First-principles data

We ran r²SCAN+rVV10 on Bi$_2$TlNaCs$_2$ [Ibam] and found that its valence-band separation E$_{v1}$ − E$_{v2}$ is 0.09 eV.

We ran r²SCAN on Ba$_{11}$C$_2$N$_{10}$ [P4$_2$/mnm] and found that its valence-band separation E$_{v1}$ − E$_{v2}$ is 0.00 eV.

We ran r²SCAN+rVV10 on K2NaInBr6 [P21/c] and found that its valence-band separation E$_{v1}$ − E$_{v2}$ is 0.00 eV.

We ran r²SCAN+rVV10 on LiBaAlBi2 [I-4m2] and found that its valence-band separation E$_{v1}$ − E$_{v2}$ is 0.35 eV.

We ran r²SCAN on Be$_2$BO$_3$Cl [R-3c] and found that its valence-band separation E$_{v1}$ − E$_{v2}$ is 0.00 eV.

When C$_{24}$H$_{18}$Cl$_4$N$_2$O$_8$ [P-1] is calculated with r²SCAN+rVV10, the valence-band separation E$_{v1}$ − E$_{v2}$ is 0.72 eV.

When BaAs$_2$Te$_4$ [Fdd2] is calculated with r²SCAN+rVV10, the valence-band separation E$_{v1}$ − E$_{v2}$ is 0.17 eV.

When Ca$_8$N$_4$Se [F-43m] is calculated with r²SCAN, the valence-band separation E$_{v1}$ − E$_{v2}$ is 1.28 eV.

We ran r²SCAN on PaIn$_2$LiS$_6$ [R3] and found that its valence-band separation E$_{v1}$ − E$_{v2}$ is 0.01 eV.

We ran r²SCAN on PrBa$_2$SbO$_6$ [Fm-3m] and found that its valence-band separation E$_{v1}$ − E$_{v2}$ is 0.00 eV.

When Fr$_3$H$_2$Br [P-3m1] is calculated with r²SCAN+rVV10, the valence-band separation E$_{v1}$ − E$_{v2}$ is 0.48 eV.

We ran r²SCAN on demartinite (potassium fluorosilicate) and found that its valence-band separation E$_{v1}$ − E$_{v2}$ is 0.00 eV.